Simulation summary

RPBE//rev-vdW-DF2 run on PtSi (platinum silicide) (Pnma, #62), (111) facet, outer planes as cut: Pt/Pt/Si/Pt at depths of 0.0/0.3/1.1/1.4 Å, axes: 5.7 × 3.6 × 6.0 Å (remark: not checked against measurements) finished: γ_surf (at mid-range chemical potentials) = 1.1 J m-2
rev-vdW-DF2//r2SCAN+rVV10 run on GaF3(01-12) with one added GaF3 unit, reaction Ga* + F* + HCl(g) → GaCl* + HF(g) at the added Ga atom (originally bonded to 6 F), 2.01 nm² cell (remark: not checked against measurements) finished: reaction energy of the ligand's uptake = -0.34 eV
HSE06 hybrid DFT run on ferroelectric lithium tantalate (R3c, #161), W substituting for Ta (W_Ta) (remark: a less sure level) finished: emission FWHM at 300 K for hole capture in charge state 0 = 0.74 eV
r2SCAN+rVV10//rev-vdW-DF2 run on *HCOOH → *HCOO + *H on Rh(111) predosed with chlorine to 6.0 atoms nm⁻², 1.01 nm² of surface per periodic cell (remark: the same calculation in rev-vdW-DF2 missed its lab check on clean surfaces' barriers; any barrier to entering the layer is left out; the slab's lower magnetic state isn't used) finished: energy of the activated complex relative to the reactant in the gas phase = -0.33 eV
PBEsol (partly with r2SCAN force constants) + T-matrix and Boltzmann transport run on rock-salt magnesium oxide, Sb substituting for Mg (Sb_Mg), [defect] = 1×10²⁰ cm⁻³, q = +3, ignoring scattering from mobile carriers (remark: the same calculation in r2SCAN missed its lab check on dopants that give free carriers) finished: ⟨τph-def⁻¹⟩ at 2 THz (mass difference only) = 2.7 ns⁻¹, ⟨τph-def⁻¹⟩ at 3 THz (mass difference only) = 39 ns⁻¹, ⟨τph-def⁻¹⟩ at 4 THz (mass difference only) = 400 ns⁻¹, ⟨τph-def⁻¹⟩ at 6 THz (mass difference only) = 62 ns⁻¹, ⟨τph-def⁻¹⟩ at 8 THz (mass difference only) = 26 ns⁻¹, ⟨τph-def⁻¹⟩ at 12 THz (mass difference only) = 20 ns⁻¹
r2SCAN-D4//ωB97X-D3(BJ) run on the gas-phase dissociative ionization e⁻ + RuMe3 → RuMe2⁺ + CH3 + 2 e⁻ (remark: not checked against measurements) finished: thermodynamic threshold (T = 0 K) = 9.62 eV
CCSD(T)//ωB97X-D3(BJ) run on gaseous S(OMe)2, name: dimethoxosulfur (remark: not checked against measurements; spin-contaminated) finished: negative-ion vertical detachment energy = 2.39 eV
HSE06 + Boltzmann transport with a constant mean free path run on CsCl-type PdBe, at the r2SCAN equilibrium geometry (remark: not checked against measurements; the lattice has imaginary phonons at 295 K in one or more functionals) finished: Δρ⊥/ρ0 (orbital, averaged over three axes, Bλ = 100 T·nm) = 0.83 %, Δρ⊥/ρ0 (orbital, averaged over three axes, Bλ = 1000 T·nm) = 25 %, orbital magnetoresistance with field parallel to current (average of three axes, B times mean free path = 100 T nm) = 0.084 %, orbital magnetoresistance with field parallel to current (average of three axes, B times mean free path = 1000 T nm) = 2.3 %
HSE06 hybrid DFT run on H interstitial in amorphous In-Ga-Zn-O (In:Ga:Zn = 1:4:1), mean over 7 sites with 2 Ga around the hydroxyl's O, Fermi level at the conduction band minimum, against ½H2 (remark: a learned potential made the glass; not checked against measurements) finished: ΔEf (charge +1) = -0.21 eV
ωB97M(2)//PBE0-D3(BJ) run on gas-phase reaction Zr(NMe2)2 → Zr(NMe2) + NMe2 (remark: not checked against measurements; a ground state's spin is unsure) finished: bond dissociation enthalpy at 298 K = 378.4 kJ mol⁻¹
r2SCAN meta-GGA run on Co replacing Ti at the (011) twin boundary in C54-phase TiSi2, most stable site, one solute atom per 1.13 nm², with a the shortest axis and c the longest finished: shortest Co-Si distance from the solute = 2.41 Å, shortest Co-Ti distance from the solute = 3.18 Å, Bader charge of the Co solute = -0.20 e, Hirshfeld-partitioned magnetic moment of solute Co = 0.00 Bohr magnetons, Voronoi atomic volume of segregated Co = 13.5 Å³
ωB97M-V//ωB97X-D3(BJ) run on gas-phase dissociative electron attachment e⁻ + Ru(acac)(CO)2 → Ru(acac)(CO)⁻ + CO, acac: acetylacetonato (remark: not checked against measurements; a ground state's spin is unsure) finished: thermodynamic threshold (T = 0 K) = 1.00 eV
r2SCAN meta-GGA run on a-In-Ga-O (In:Ga = 1:2) containing an H_i defect, charge state q = -1, hydroxyl with r(O–Ga) = 1.94, 2.04 Å, r(O–In) = 2.46 Å and r(H···O) = 2.06 Å to the next O (remark: a learned potential made the glass; this method's wavenumbers just missed their lab check) finished: harmonic wavenumber of the O–H stretching mode = 3463 1/cm, interatomic distance of the O–H bond = 0.982 Å, Bader charge of H = 0.64 e
r2SCAN meta-GGA run on polar orthorhombic HfO2 (space group 29) with cation-site Mn at 6.25% and compensating O vacancies on 3.12% of the O sublattice, stress-free, Hf30Mn2O62 SQS supercell, one configuration finished: mean static k value at fixed strain = 21.2, εaa(0) at fixed strain, a being the long axis = 18.9, strain-clamped static dielectric constant εbb = 22.2, static dielectric constant along the polar c axis at fixed strain = 22.6
HSE06 hybrid DFT run on cubic gallium arsenide, Hf substituting for Ga (Hf_Ga), each chemical potential set to the energy per atom of the pure element (remark: a hybrid suits this metal reservoir poorly; not checked against measurements) finished: formation energy for EF in the middle of the band gap = 0.74 eV, equilibrium charge state for a mid-gap Fermi level = 1 e, formation energy E_f of the defect with charge +1 for a Fermi level at the top of the valence band = 0.06 eV, formation energy E_f of the defect with charge 0 for a Fermi level at the top of the valence band = 1.36 eV
HSE06 hybrid DFT run on V in place of W in free-standing 2H-WTe2 (monolayer) (remark: may be a broken-symmetry spin state; such sites, shapes and spins missed their lab check) finished: N_↑ − N_↓ (q = -1) = 0.0 Bohr magnetons
DFT-LDA run on polar orthorhombic Hf0.5Zr0.5O2 (space group 29) with cation-site La at 6.25% and compensating O vacancies on 1.56% of the O sublattice, unstressed, one Hf15Zr15La2O63 SQS, +P to −P along the lowest unconstrained path located, 32 f.u. switched (remark: not checked against measurements) finished: switching barrier Eb = 39.4 meV per formula unit
DD-PBE0 on HSE06 geometries run on hexagonal gallium nitride, vacancy-vacancy pair (V_N–V_Ga), charge +2, spin 1, about Cs symmetry, nucleus: Ga with 4 N at 1.93 to 1.94 Å, 1.93 Å from the atom with the most spin, mean of 2 alike finished: integrated spin magnetization in the atom's Voronoi volume = 0.001 electrons
r2SCAN+rVV10 run on acetic acid adsorbed on α-cristobalite SiO2(101) with 4.9 single silanols per nm², adsorbed without dissociation, 0.61/nm² finished: E_def(surface) = 0.26 eV, ΔE_def of the adsorbate = 0.09 eV, adsorbate-slab interaction energy, excluding deformation energies = -1.26 eV, nonlocal dispersion contribution to the adsorption energy = -0.17 eV
HSE06 hybrid DFT run on SiO2 on Si0.75Ge0.25(001) pseudomorphic to Si, Si dangling bond (backed by two Si and one Ge, a model of the Pb1 centre) near the interface, 1.0 Å into the Si0.75Ge0.25 from interface 1, total charge -1, reaction: Si-H + H in a bond of the channel → bare Si + H2 (remark: one path at one site in one model; the bonds that change differ from those named; the reactants have a lower arrangement; this method missed its lab check) finished: energy of the initial state relative to the neutral dangling bond alone, H2 in the gas and an electron at the conduction edge of Si0.75Ge0.25 = -0.10 eV
harmonic transition-state theory on RPBE//rev-vdW-DF2 run on Ti(C2H5)Br3* → TiBr3* + C2H5* reaction on aluminum-terminated γ-TiAl(110) finished: log10 of the rate constant of the forward reaction in s⁻¹ at 200 °C = 7.3, log10 of the rate constant of the forward reaction in s⁻¹ at 300 °C = 8.4, log10 of the rate constant of the forward reaction in s⁻¹ at 400 °C = 9.2
r2SCAN+rVV10 run on hydroxylated α-Al2O3(0001) (15.3 bridging OH/nm²), band of the C-H stretch of CH bonded to two C and Hf (the lower in wavenumber of 2 such; one mode per cell) at the reacting site after the step O-H* + Hf(MeCp)2Me(OMe) → O-Hf(MeCp)2(OMe)* + CH4, cell covering 1.4 square nanometres (remark: such values missed their lab check in r2SCAN+rVV10; the product may have lower forms) finished: ν̃_harm = 3130 1/cm, band position with Morse anharmonic correction = 3004 1/cm, harmonic wavenumber with deuterium substituted for hydrogen = 2304 1/cm
PBE0-D3(BJ)//ωB97X-D3(BJ) run on gas-phase electron-impact dissociative ionization SiF3(NiPr2) + e⁻ → NiPr2⁺ (rearranged) + SiF3 + 2e⁻ (remark: not checked against measurements) finished: thermodynamic threshold (T = 0 K) = 9.46 eV
r2SCAN + spin-orbit coupling run on Cu3Sn (P63/mmc, #194) (remark: not checked against measurements) finished: electron-phonon coupling strength λ = 0.313, transport electron-phonon coupling constant λtr along a = 0.364, transport electron-phonon coupling constant λtr along c = 0.305, Allen-Dynes logarithmic average phonon frequency = 11.2 meV